DFT results

Compound & Space group & System & Functional & Plasma energy of the free electrons [eV] \\
\hline
ThYSe2 & R-3m & - & r2SCAN, from the optical spectrum & 5.24 \\
Sc2PdPt & Fm-3m & - & r2SCAN, from the optical spectrum & 6.07 \\
Cu2Ca2Br & P6_3/mmc & wavelength: 633, thickness: 10 & r2SCAN+rVV10, from the optical spectrum & 4.17 \\
D023 InPd3 & - & - & r2SCAN, from the optical spectrum & 3.26 \\
cubic perovskite NbBaO3 & Pm-3m & wavelength: 633, thickness: 10 & PBEsol, from the optical spectrum & 4.78 \\
Al16Co7Li6 & Fm-3m & wavelength: 633, thickness: 10 & PBEsol, from the optical spectrum & 2.77 \\
ordered Sr0.25Ca0.75Bi & Pm-3m & - & r2SCAN, from the optical spectrum & 3.31 \\
AcTeSe & P4/nmm & - & r2SCAN+rVV10, from the optical spectrum & 5.16 \\
CdBaC4 & Fmmm & wavelength: 450, thickness: 10 & PBEsol, from the optical spectrum & 3.34 \\
η-MgZn2 & P63/mmc & - & r2SCAN, from the optical spectrum & 5.34 \\
Sn2In5Sr & I4/mmm & wavelength: 532, thickness: 10 & PBEsol, from the optical spectrum & 6.35 \\
AlPdGe & F-43m & - & r2SCAN, from the optical spectrum & 7.08 \\
AlCuLu & P-62m & - & r2SCAN+rVV10, from the optical spectrum & 4.40 \\
Cu8KSe8 & P-3m1 & - & r2SCAN+rVV10, from the optical spectrum & 3.06 \\
CdPdSb & F-43m & - & r2SCAN, from the optical spectrum & 6.29 \\
Zr5Li2Se8 & C2/m & - & r2SCAN, from the optical spectrum & 3.50 \\